compound; symmetry; method; result
CsNaPaBr6; P-31c; r²SCAN+rVV10; "number of 5p electrons per cesium atom in filled states 6.0; barycentre of the filled part of the Cs 5p band referenced to the valence band edge E_v -8.61 eV; number of 6d electrons per protactinium atom in filled states 2.2; number of 5f electrons per protactinium atom in filled states 1.8; barycentre of the filled part of the Pa 5f band referenced to the valence band edge E_v -1.31 eV; number of 4p electrons per bromine atom in filled states 5.4"
V12FeGe3; Pmmm; r2SCAN; net spin moment 0.0 μ_B/atom
francisite-type BiCu3O2(SeO3)2Br; -; r²SCAN+rVV10; "stiffness matrix element C11 117 GPa; stiffness matrix element C12 72.2 GPa; stiffness matrix element C13 42.1 GPa; stiffness matrix element C22 130 GPa; stiffness matrix element C23 40.4 GPa; stiffness matrix element C33 90.2 GPa"
InBi; Fm-3m; r²SCAN+rVV10; "mean In Bader volume 25.3 Å3; mean Bi Bader volume 34.8 Å3"